Calculated properties

Within HSE06//r2SCAN+rVV10, the removal of one surface atom as SiF4(g) on F adsorbed on clean Si(111)-2×2 (adatom and rest-atom structure), 15.6 atoms/nm² (1.53 nm² slab cell) (remark: not checked against measurements; a rebuilt layer, which a real surface needn't reach; an upper bound) is found to have a removal energy of the most easily removed site found, with surface species providing any ligands of 1.65 eV. The removal of one surface atom as TiF4(g) on fluorinated anatase TiO2(101), with 5.2 terminal F and 5.2 bridging F per nm², after adsorbing 1.7 HF per nm² (1.16 nm² slab cell) was studied in rev-vdW-DF2//r2SCAN+rVV10 (remark: not checked against measurements; a rebuilt layer, which a real surface needn't reach; an upper bound), where its removal energy of the most easily removed site found, with surface species providing any ligands equals 1.17 eV. Within RPBE//r2SCAN+rVV10, the removal of one surface atom as GeCl(g) on Ge(111)–Cl (one Cl per surface Ge) after uptake of 2.4 O per nm² (1.25 nm² slab cell) (remark: not checked against measurements; a rebuilt layer, which a real surface needn't reach; an upper bound) is found to have a removal energy of the most easily removed site found, with surface species providing any ligands of 1.37 eV. Within RPBE//r2SCAN+rVV10, the removal of one surface atom as Nb(g) on clean NbN(100) slab (0.78 nm² slab cell) (remark: not checked against measurements; an upper bound) is found to have a removal energy of the most easily removed site found, with surface species providing any ligands of 7.92 eV. Within r2SCAN+rVV10, the removal of one surface atom as GaCl3(g) on GaN (10-10) slab with every top Ga bonded to one OH and every top N to one H, plus 4.1 adsorbed HCl per nm² (0.99 nm² slab cell) (remark: not checked against measurements; a rebuilt layer, which a real surface needn't reach; an upper bound) is found to have a removal energy of the most easily removed site found, with surface species providing any ligands of 2.43 eV. Within r2SCAN+rVV10, the removal of one surface atom as SiS(g) on CoSi2(111) with an Si-Co-Si surface trilayer, originally bare, with an adsorbed S density of 8.2 atoms nm⁻² (1.10 nm² slab cell) (remark: not checked against measurements; a rebuilt layer, which a real surface needn't reach; an upper bound) is found to have a removal energy of the most easily removed site found, with surface species providing any ligands of 3.79 eV. Within RPBE//r2SCAN+rVV10, the removal of one surface atom as RuCl3(g) on Ru(10-10) + 4.4 Cl/nm² (adsorbed on the bare surface) (0.92 nm² slab cell) (remark: not checked against measurements; an upper bound; its electronic state is in doubt; r2SCAN+rVV10's magnetism here may be an artefact) is found to have a removal energy of the most easily removed site found, with surface species providing any ligands of 7.10 eV. Within RPBE//r2SCAN+rVV10, the removal of one surface atom as NH3(g) on AlN(0001) with F:Al(top) = 3:4 after 6.0 HF per nm² have adsorbed (1.00 nm² slab cell) (remark: not checked against measurements; a rebuilt layer, which a real surface needn't reach; an upper bound; the polar slab has an unscreened field) is found to have a removal energy of the most easily removed site found, with surface species providing any ligands of 1.67 eV. Within r2SCAN+rVV10, the removal of one surface atom as SiF4(g) on 4H-SiC(11-20), clean before adsorbing 22.4 F nm⁻² (1.07 nm² slab cell) (remark: not checked against measurements; a rebuilt layer, which a real surface needn't reach; an upper bound) is found to have a removal energy of the most easily removed site found, with surface species providing any ligands of 2.51 eV. The removal of one surface atom as SiBr4(g) on rearranged form of bare β-Si3N4(0001), after replacing 1.3 N per nm² by 3 Br each (1.50 nm² cell) was studied in rev-vdW-DF2//r2SCAN+rVV10 (remark: not checked against measurements; a rebuilt layer, which a real surface needn't reach; an upper bound), where its removal energy of the most easily removed site found, with surface species providing any ligands equals 9.17 eV. Within rev-vdW-DF2//r2SCAN+rVV10, the removal of one surface atom as TiF4(g) on tetragonal SrTiO3(001) with TiO2 termination, initially bare, after exchange of 7.4 O/nm², each for 2 F (1.21 nm² slab cell) (remark: not checked against measurements; a rebuilt layer, which a real surface needn't reach; an upper bound; the slab may be too thin) is found to have a removal energy of the most easily removed site found, with surface species providing any ligands of 4.66 eV. Within r2SCAN+rVV10, the removal of one surface atom as In(g) on InP (110) surface, bare before adsorption, with 12.2 × 10¹⁴ O atoms/cm² adsorbed (1.47 nm² slab cell) (remark: not checked against measurements; a rebuilt layer, which a real surface needn't reach; an upper bound) is found to have a removal energy of the most easily removed site found, with surface species providing any ligands of 4.47 eV. Within rev-vdW-DF2//r2SCAN+rVV10, the removal of one surface atom as MgCl2(g) on hydroxylated MgO(111) with 13.1 bridging OH/nm², plus 4.4 adsorbed HCl/nm² (0.92 nm² slab cell) (remark: not checked against measurements; a rebuilt layer, which a real surface needn't reach; an upper bound) is found to have a removal energy of the most easily removed site found, with surface species providing any ligands of 3.55 eV. The removal of one surface atom as Rh(g) on Rh(100) + 27.9 F/nm² (adsorbed on the bare surface) (1.15 nm² slab cell) was studied in r2SCAN+rVV10 (remark: not checked against measurements; a rebuilt layer, which a real surface needn't reach; an upper bound; its electronic state is in doubt; r2SCAN+rVV10's magnetism here may be an artefact), where its removal energy of the most easily removed site found, with surface species providing any ligands equals 5.74 eV. The removal of one surface atom as AlBr3(g) on initially clean α-Al2O3(1-102) surface after adsorption of 8.2 HBr molecules per nm² (1.22 nm² slab cell) was studied in r2SCAN+rVV10 (remark: not checked against measurements; a rebuilt layer, which a real surface needn't reach; an upper bound), where its removal energy of the most easily removed site found, with surface species providing any ligands equals 1.63 eV. Within rev-vdW-DF2//r2SCAN+rVV10, the removal of one surface atom as H2O(g) on initially bare hexagonal La2O3(0001), after adsorbing 1.7 HF per nm² (1.20 nm² cell) (remark: not checked against measurements; a rebuilt layer, which a real surface needn't reach; an upper bound) is found to have a removal energy of the most easily removed site found, with surface species providing any ligands of 1.24 eV. Within RPBE//r2SCAN+rVV10, the removal of one surface atom as H2O(g) on surface-hydroxylated m-ZrO2(001) having 7.5 bridging hydroxyls (OH) per nm² and then taking up 0.9 HF/nm² (1.07 nm² slab cell) (remark: not checked against measurements; an upper bound) is found to have a removal energy of the most easily removed site found, with surface species providing any ligands of 0.78 eV. The removal of one surface atom as IrF4(g) on O-precovered Ir(111)-(2×2) (¼ ML, fcc hollows) after F uptake of 7.9 per nm² (1.02 nm² slab cell) was studied in RPBE//r2SCAN+rVV10 (remark: not checked against measurements; a rebuilt layer, which a real surface needn't reach; an upper bound), where its removal energy of the most easily removed site found, with surface species providing any ligands equals 2.64 eV. Within r2SCAN+rVV10, the removal of one surface atom as AuCl3(g) on Au(100) + 17.8 Cl/nm² (adsorbed on the bare surface) (1.34 nm² slab cell) (remark: not checked against measurements; a lower structure may exist; a rebuilt layer, which a real surface needn't reach; an upper bound) is found to have a removal energy of the most easily removed site found, with surface species providing any ligands of 2.58 eV. Within RPBE//r2SCAN+rVV10, the removal of one surface atom as AgO(g) on Ag(111) + 10.4 O/nm² (adsorbed on the bare surface) (0.86 nm² slab cell) (remark: not checked against measurements; a rebuilt layer, which a real surface needn't reach; an upper bound) is found to have a removal energy of the most easily removed site found, with surface species providing any ligands of 2.57 eV. Within RPBE//r2SCAN+rVV10, the removal of one surface atom as GaF3(g) on GaAs (110) surface, bare before adsorption, with 17.7 × 10¹⁴ F atoms/cm² adsorbed (1.35 nm² slab cell) (remark: not checked against measurements; a rebuilt layer, which a real surface needn't reach; an upper bound) is found to have a removal energy of the most easily removed site found, with surface species providing any ligands of 1.60 eV. The removal of one surface atom as H2O(g) on initially bare m-WO3(001) after adsorption of 5.5 HCl/nm² (1.08 nm² slab cell) was studied in RPBE//r2SCAN+rVV10 (remark: not checked against measurements; an upper bound), where its removal energy of the most easily removed site found, with surface species providing any ligands equals 0.61 eV. The removal of one surface atom as CF4(g) on diamond(100)-(2×1), with one H on each dimer atom, after replacing 7.9 H per nm² by F (1.01 nm² slab cell) was studied in RPBE//r2SCAN+rVV10 (remark: not checked against measurements; an upper bound), where its removal energy of the most easily removed site found, with surface species providing any ligands equals 7.16 eV. The removal of one surface atom as CuF2(g) on Cu(100) + 7.9 F/nm² (adsorbed on the bare surface) (1.01 nm² slab cell) was studied in r2SCAN+rVV10 (remark: not checked against measurements; an upper bound), where its removal energy of the most easily removed site found, with surface species providing any ligands equals 4.07 eV.